DFT results

free-standing rutile (P42/mnm) GeO2(101) slab with 6 cation layers, (2×1) surface cell of 46 Å², 5 HF adsorbed per side | r2SCAN+rVV10 (remark: not checked against measurements; some molecules are loosely bound and turn easily; sensitive to the arrangement of H; the k-mesh can miss a band edge) | higher of the two faces' vacuum levels minus the valence band edge energy 8.21 eV | depth of the valence band maximum below the lower of the two surface vacuum levels 7.70 eV | electron affinity (E_vac − E_C), higher-E_vac face 5.32 eV | χ (surface with lower E_vac) 4.80 eV | computed band gap (counting any surface states) 2.90 eV
vacuum-separated Hf0.5Zr0.5O2 (001) slab containing 6 cation planes and constructed from the antipolar orthorhombic structure (space group Pbca), indexed on a 10.0 × 5.2 × 5.1 Å cell, Hf and Zr in alternate planes, bare, doped with 1 Ge for Hf per 53 Å² cell, dopants in the outermost cation layer | r2SCAN+rVV10 (remark: not checked against measurements; the k-mesh can miss a band edge) | vacuum level on the side nearer the dopants minus the valence band edge energy 7.29 eV | energy from the valence band maximum to the vacuum level at the far face 7.07 eV | dopant-side electron affinity 3.31 eV | χ (surface far from the dopants) 3.09 eV | computed band gap (counting any surface states) 3.98 eV
a free-standing (110) film of 6 cation layers cut from rutile (P42/mnm) TiO2, 2×1 cell, bare, doped with 1 Al for Ti and 1 interstitial H per 38 Å² cell, dopants in the second cation layer | one-shot HSE06 on r2SCAN+rVV10 orbitals and geometries (remark: not checked against measurements; the k-mesh can miss a band edge) | vacuum level on the side nearer the dopants minus the valence band edge energy 8.41 eV | energy from the valence band maximum to the vacuum level at the far face 8.32 eV
Pca2_1 ZrO2 (010) slab in vacuum (6 cation layers), polar axis c, 2×1 cell, bare, doped with 1 La for Zr and 1 interstitial H per 54 Å² cell, dopants in the middle layers | one-shot HSE06 on r2SCAN+rVV10 orbitals and geometries (remark: not checked against measurements; the doped film is only metastable; the k-mesh can miss a band edge) | higher of the two faces' vacuum levels minus the valence band edge energy 8.81 eV | depth of the valence band maximum below the lower of the two surface vacuum levels 8.24 eV | electron affinity (E_vac − E_C), higher-E_vac face 3.93 eV | χ (surface with lower E_vac) 3.36 eV | computed band gap (counting any surface states) 4.88 eV
a free-standing (-111) film of 6 cation layers cut from monoclinic (P21/c) ZrO2, with 2 H2O taken up on each face, doped with 2 Y for Zr and 1 O vacancy per 44 Å² cell, dopants in the outermost cation layer | one-shot HSE06 on r2SCAN+rVV10 orbitals and geometries (remark: not checked against measurements; sensitive to the arrangement of H; the k-mesh can miss a band edge) | vacuum level on the side nearer the dopants minus the valence band edge energy 5.92 eV | energy from the valence band maximum to the vacuum level at the far face 7.37 eV | dopant-side electron affinity 0.75 eV | χ (surface far from the dopants) 2.20 eV | computed band gap (counting any surface states) 5.17 eV
free-standing rutile (P42/mnm) TiO2(101) slab with 6 cation layers, 2×1 cell (50 Å²), 1 O on each side, each exchanged for 2 Cl | one-shot HSE06 on r2SCAN+rVV10 orbitals and geometries (remark: this method missed its lab check; the k-mesh can miss a band edge) | IE from the bulk valence band edge (two-face mean) 8.79 eV
freestanding (101)-oriented tetragonal HfO2 (P42/nmc) thin film with a thickness of 8 cation layers, Miller indices refer to a 3.6 × 3.6 × 5.2 Å cell, 4 O per 45 Å² cell on each surface replaced by 2 F each | r2SCAN+rVV10 (remark: not checked against measurements; it may have no barrier to the lower form; only metastable; the k-mesh can miss a band edge) | higher of the two faces' vacuum levels minus the valence band edge energy 9.72 eV | depth of the valence band maximum below the lower of the two surface vacuum levels 9.68 eV | electron affinity (E_vac − E_C), higher-E_vac face 4.77 eV | χ (surface with lower E_vac) 4.73 eV
a free-standing (-111) film of 6 cation layers cut from monoclinic (P21/c) Hf0.5Zr0.5O2, Hf and Zr in alternate planes, bare, doped with 1 Zn for Hf and 1 O vacancy per 44 Å² cell, dopants in the second cation layer | one-shot HSE06 on r2SCAN+rVV10 orbitals and geometries (remark: not checked against measurements; the k-mesh can miss a band edge) | vacuum level on the side nearer the dopants minus the valence band edge energy 7.50 eV | energy from the valence band maximum to the vacuum level at the far face 7.57 eV | dopant-side electron affinity 2.25 eV | χ (surface far from the dopants) 2.32 eV | computed band gap (counting any surface states) 5.25 eV
Pca2_1 Hf0.5Zr0.5O2 (100) slab in vacuum (6 cation layers), polar c axis, alternate Hf and Zr layers, 1 × 2 in-plane cell, bare surfaces, 2 Lu-for-Hf substitution and 1 O vacancy per 51 Å² cell, dopants in the outermost cation plane at the face that had the lower vacuum level before doping | one-shot HSE06 on r2SCAN+rVV10 orbitals and geometries (remark: not checked against measurements; the doped film is only metastable; the k-mesh can miss a band edge; 4f levels left out) | IP (face with the higher vacuum level prior to doping) 8.36 eV | ionisation energy at the face with the lower vacuum level before doping 7.49 eV | χ, face with the higher vacuum level pre-doping 3.61 eV | χ at the face whose vacuum level was lower before doping 2.74 eV | computed band gap (counting any surface states) 4.75 eV
a free-standing (101) film of 6 cation layers cut from tetragonal (P42/nmc) ZrO2, indexed on a 3.6 × 3.6 × 5.2 Å cell, bare, doped with 2 Nd for Zr and 1 O vacancy per 45 Å² cell, dopants in the outermost cation layer | r2SCAN+rVV10 (remark: not checked against measurements; the k-mesh can miss a band edge; 4f levels left out) | vacuum level on the side nearer the dopants minus the valence band edge energy 6.81 eV | energy from the valence band maximum to the vacuum level at the far face 7.06 eV | dopant-side electron affinity 2.63 eV | χ (surface far from the dopants) 2.89 eV | computed band gap (counting any surface states) 4.17 eV
M-phase (P21/c) ZrO2 (-111) film with 6 layers of metal ions and vacuum on both sides, with 2 H2O taken up on each face, doped with 1 Al for Zr and 1 interstitial H per 44 Å² cell, dopants in the outermost cation layer | one-shot HSE06 on r2SCAN+rVV10 orbitals and geometries (remark: not checked against measurements; sensitive to the arrangement of H; the k-mesh can miss a band edge) | vacuum level on the side nearer the dopants minus the valence band edge energy 6.89 eV | energy from the valence band maximum to the vacuum level at the far face 7.33 eV | dopant-side electron affinity 1.49 eV | χ (surface far from the dopants) 1.94 eV | computed band gap (counting any surface states) 5.39 eV
unsupported (010) nanosheet comprising 6 cationic layers of orthorhombic Pbcn-ZrO2, pristine surface, indexed using lattice parameters 5.0, 5.6 and 5.2 Å | one-shot HSE06 on r2SCAN+rVV10 orbitals and geometries (remark: this method missed its lab check; the Pbcn crystal isn't quite a minimum; it may have no barrier to the lower form; only metastable; the k-mesh can miss a band edge) | IE from the bulk valence band edge (two-face mean) 5.91 eV
free-standing rutile (P42/mnm) SnO2(101) slab with 2 cation layers, pristine surface | HSE06 on r2SCAN+rVV10 geometries (remark: not checked against measurements; the k-mesh can miss a band edge) | ionization energy averaged over both surfaces 8.45 eV | EA (average of both surfaces) 5.97 eV | computed band gap (counting any surface states) 2.48 eV
unsupported (0001) slab of corundum-type α-Al2O3 (space group R-3c) containing 7 cation layers, hkl referred to a 4.8×4.8×13.0 Å cell, p(2×2) surface cell, clean surfaces, 2 Mg substituting Al and 1 O vacancy per 78 Å², dopants in the topmost cation layer | one-shot HSE06 on r2SCAN+rVV10 orbitals and geometries (remark: not checked against measurements; the k-mesh can miss a band edge) | vacuum level on the side nearer the dopants minus the valence band edge energy 5.51 eV | energy from the valence band maximum to the vacuum level at the far face 6.70 eV | dopant-side electron affinity 1.27 eV | χ (surface far from the dopants) 2.46 eV | computed band gap (counting any surface states) 4.24 eV
a free-standing (011) film of 8 cation layers cut from polar orthorhombic (Pca21) Hf0.5Zr0.5O2, polar axis c, Hf and Zr in alternate planes, at -1.5% biaxial strain, bare | r2SCAN+rVV10 (remark: the same calculation in HSE06 missed its lab check; it may have no barrier to the lower form; only metastable; the k-mesh can miss a band edge) | ionisation energy from the bulk band edge (polarisation's positive face) 5.28 eV | IE from the bulk valence band edge (P⁻ face) 7.32 eV
free-standing (101)-oriented anatase TiO2 film (I41/amd, 6 cation layers thick), 2×1 cell, bare, La–F codoped (1 La for Ti, 1 F for O) per 39 Å² cell, dopants in the middle layers | one-shot HSE06 on r2SCAN+rVV10 orbitals and geometries (remark: not checked against measurements; the k-mesh can miss a band edge) | higher of the two faces' vacuum levels minus the valence band edge energy 8.30 eV | depth of the valence band maximum below the lower of the two surface vacuum levels 8.26 eV
a free-standing (010) film of 6 cation layers cut from polar orthorhombic (Pca21) ZrO2, polar axis c, 2×1 cell, bare, doped with 1 Ge for Zr per 54 Å² cell, dopants in the outermost cation layer | one-shot HSE06 on r2SCAN+rVV10 orbitals and geometries (remark: not checked against measurements; the k-mesh can miss a band edge) | vacuum level on the side nearer the dopants minus the valence band edge energy 8.57 eV | energy from the valence band maximum to the vacuum level at the far face 8.76 eV | dopant-side electron affinity 3.30 eV | χ (surface far from the dopants) 3.49 eV | computed band gap (counting any surface states) 5.27 eV
Pca2_1 ZrO2 (111) slab in vacuum (6 cation layers), polar axis c, OH⁻ and H⁺ added on the positive and negative faces (1 × each), co-doped 2 Gd for Zr and 1 O vacancy per 46 Å² cell, dopants in the negative face's top cation layer | r2SCAN+rVV10 (remark: not checked against measurements; includes a lasting rearrangement of the host; sensitive to the arrangement of H; the k-mesh can miss a band edge; 4f levels left out) | ionisation potential at the positive polar surface 6.53 eV | ionization energy of the negative polar surface 5.36 eV | electron affinity (positive polarization face) 2.51 eV | EA of the negatively polarized surface 1.33 eV | computed band gap (counting any surface states) 4.02 eV
unsupported (100) thin film of β-phase (C2/m) Ga2O3 with a thickness of 6 cation layers, indexed on a 12.2 × 3.0 × 5.8 Å cell, 2×1 cell, bare, doped with 1 Sn for Ga and 1 N for O per 35 Å² cell, dopants in the outermost cation layer | r2SCAN+rVV10 (remark: not checked against measurements; the k-mesh can miss a band edge) | vacuum level on the side nearer the dopants minus the valence band edge energy 6.36 eV | energy from the valence band maximum to the vacuum level at the far face 6.26 eV | dopant-side electron affinity 4.55 eV | χ (surface far from the dopants) 4.45 eV | computed band gap (counting any surface states) 1.81 eV
a free-standing (001) film of 6 cation layers cut from monoclinic (P21/c) HfO2, 2×1 cell, bare, doped with 1 Ce for Hf per 53 Å² cell, dopants in the second cation layer | r2SCAN+rVV10 (remark: not checked against measurements; the k-mesh can miss a band edge) | vacuum level on the side nearer the dopants minus the valence band edge energy 7.38 eV | energy from the valence band maximum to the vacuum level at the far face 7.40 eV | dopant-side electron affinity 5.46 eV | χ (surface far from the dopants) 5.48 eV | computed band gap (counting any surface states) 1.92 eV
freestanding (101)-oriented tetragonal ZrO2 (P42/nmc) thin film with a thickness of 6 cation layers, unpassivated, 1 substitutional Nb on Zr and 1 N on O per 45 Å² cell in cation layer 1 from the surface, orientation indexed to a = 3.6 Å, b = 3.6 Å, c = 5.2 Å | r2SCAN+rVV10 (remark: not checked against measurements; the k-mesh can miss a band edge) | vacuum level on the side nearer the dopants minus the valence band edge energy 6.81 eV | energy from the valence band maximum to the vacuum level at the far face 6.92 eV | dopant-side electron affinity 2.82 eV | χ (surface far from the dopants) 2.93 eV | computed band gap (counting any surface states) 3.98 eV
a free-standing (110) film of 6 cation layers cut from rutile (P42/mnm) GeO2, 2×1 cell, bare, doped with 1 Hf for Ge per 36 Å² cell, dopants in the outermost cation layer | r2SCAN+rVV10 (remark: not checked against measurements; the k-mesh can miss a band edge) | vacuum level on the side nearer the dopants minus the valence band edge energy 7.87 eV | energy from the valence band maximum to the vacuum level at the far face 8.11 eV | dopant-side electron affinity 5.85 eV | χ (surface far from the dopants) 6.09 eV | computed band gap (counting any surface states) 2.02 eV
unsupported (01-11)-oriented slab of 6 cation layers from the P-3m1 hexagonal polymorph of La2O3, hkl for a 3.9 × 3.9 × 6.1 Å cell, 2×1 in-plane cell, +3 NH3 per face per 55 Å² | r2SCAN+rVV10 (remark: the same calculation in HSE06 missed its lab check; some molecules are loosely bound and turn easily; sensitive to the arrangement of H; the k-mesh can miss a band edge) | IE from the bulk valence band edge (two-face mean) 4.45 eV
M-phase (P21/c) HfO2 (-111) film with 6 layers of metal ions and vacuum on both sides, p(2×1), clean surfaces, 2 substitutional Y at Hf sites with 1 O vacancy per 87 Å² cell, dopants in the surface cation layer | one-shot HSE06 on r2SCAN+rVV10 orbitals and geometries (remark: not checked against measurements; the k-mesh can miss a band edge) | vacuum level on the side nearer the dopants minus the valence band edge energy 7.07 eV | energy from the valence band maximum to the vacuum level at the far face 7.60 eV | dopant-side electron affinity 1.71 eV | χ (surface far from the dopants) 2.24 eV | computed band gap (counting any surface states) 5.36 eV